Q: What does RPBE give for Zn diffusion along the coincidence interface of Cu(111) with Ru(0001) (matched at 13:12 surface cells, rotated by 16.1°, Ru strained by -2.7% and -2.7%) (remark: the same calculation in r2SCAN missed its lab check; an idealized interface)?
A: The energy of Zn in the substitutional position above its ground-state configuration there is 0.00 eV, the relative energy of the substitutional Zn–vacancy pair on Cu sites, referenced to the most stable Zn state there is 0.72 eV and the Zn interstitial(cy) energy relative to the Zn ground-state configuration there is 1.63 eV.

Q: What does GGA-PBEsol give for Zn diffusion along the Σ17 (410)[001] symmetric tilt grain boundary in fcc Cu (remark: the same calculation in r2SCAN missed its lab check)?
A: The energy of Zn in the substitutional position above its ground-state configuration there is 0.00 eV, the relative energy of the substitutional Zn–vacancy pair on Cu sites, referenced to the most stable Zn state there is 0.45 eV and the Zn interstitial(cy) energy relative to the Zn ground-state configuration there is 0.34 eV.

Q: What does GGA-PBEsol give for diffusion of Zn along the coincidence interface between Ir(111) and Ti-terminated TiN(111) (commensurate 16:13 interface supercell, rotated 13.9°, TiN strained 0.8%/0.8%) (remark: the same calculation in r2SCAN missed its lab check; an idealized interface)?
A: The energy of Zn in the substitutional position above its ground-state configuration there is 0.00 eV.

Task: estimate the RPBE result for Zn diffusion along the (10-13)[1-210] symmetric tilt grain boundary in hcp Ru (remark: the same calculation in r2SCAN missed its lab check).
Answer: energy of Zn in the substitutional position above its ground-state configuration there 0.00 eV and relative energy of the substitutional Zn–vacancy pair on Ru sites, referenced to the most stable Zn state there 1.64 eV